Simulation summary

Si5Ge3 (P-43m), -1% biaxial strain in the (110) plane | PET-OMat-S (machine-learned potential) | elastic strain energy: 2.305 meV per atom | average in-plane stress (tensile positive): -1.760 GPa
ZrO2 (zirconium(IV) oxide) (#137), +3.6% (001) biaxial strain | SevenNet-l3i5 (machine-learned potential) | elastic strain energy: 49.12 meV per atom | average in-plane stress (tensile positive): 17.85 GPa